Simulation summary

compound; symmetry; method; net magnetic moment μ [μ_B/atom]
tetragonal Co6Zn2C; P4/mmm, No. 123; DFT (PBEsol); 0.66